Simulation summary

Within r2SCAN+rVV10, a (110) superlattice of perovskite SrTiO3 and SrZrO3 (2 and 2 cation planes in turn, stress-free, space group Pc, pseudocubic axes a ≤ b) (remark: this method missed its lab check; the cell is polar, so this may be a frozen ferroelectric's response; omits the quantum motion that keeps real SrTiO3 non-polar) is found to have a polar soft-mode frequency ωSM along a of 178 1/cm, a wavenumber of the soft transverse optical phonon polarised along b of 178 1/cm, a polar soft-mode frequency ωSM along c of 147 1/cm, an a-axis soft-mode contribution normalized to the a-axis ionic dielectric constant of 0.16, a soft-mode fraction of the ionic dielectric tensor component ε_ion,bb of 0.16 and a relative weight of the soft mode in the phonon part of the permittivity (E ∥ c) of 0.14. The reaction NiI2* → NiI2(g) at the added Ni atom (originally bonded to 4 Cl) on (10-14) NiCl2 with one additional NiCl2 unit (1.44 nm^2 surface supercell) was studied in HSE06-D3(BJ)//r2SCAN+rVV10 (remark: not checked against measurements; a lower magnetic state may exist), where its desorption energy of the etching product equals 1.53 eV.